Calculated properties

DFT-PBEsol predicts that AlGaO3 [R3c] has an orientationally averaged electronic relative permittivity εr,∞ of 3.801, a long-wavelength index of refraction (isotropic average) of 1.950 and an extraordinary minus ordinary refractive index of -0.029.